DFT results

PBEsol run on YMnFe4 (F-43m) finished: phonon-limited resistivity at 300 K along the best direction = 34.22 μΩ cm, mean spin polarisation of a current that phonons alone scatter = 4 %, size of the mean spin polarisation of a current that phonons alone scatter = 4 %, largest spin polarisation along any direction of a current that phonons alone scatter = 4 %
r2SCAN run on Y2ScCu15 (No. 191), spin-orbit: if heavy finished: phonon-limited resistivity at 300 K along the best direction = 6.82 μΩ cm, ratio of the highest to the lowest resistivity by direction = 2.49, phonon-limited resistivity at 77 K by Ziman's formula in r2SCAN, with any correction for spin-orbit coupling = 2.01 μΩ cm, rise of the phonon-limited resistivity with temperature at 300 K in r2SCAN, with any correction for spin-orbit coupling = 0.355 % per K, Drude lifetime of the electrons at 300 K in r2SCAN, with any correction for spin-orbit coupling = 13.6 fs, plasma energy in r2SCAN, with any correction for spin-orbit coupling = 5.64 eV